Calculated properties

Q: What does LAK ΔSCF on r2SCAN geometries give for an O atom (neighbours Ga at 1.86 Å (which has 4 O), Ga at 1.86 Å (3 O), In at 2.11 Å (5 O); 2.97 Å from the defect) at interstitial H (charge -1; as H on metal; nearest metals Ga at 1.5 Å and In at 3.3 Å) in amorphous InGaZnO4 of low density (4.75 g/cm³) (remark: not checked against measurements; a learned potential made the glass; usually not the lowest form at this charge; without the cell's charged background, about 0.2 eV higher per unit of positive charge)?
A: The O 1s XPS binding energy shift vs. the mean over O atoms in the defect-free film is 0.15 eV.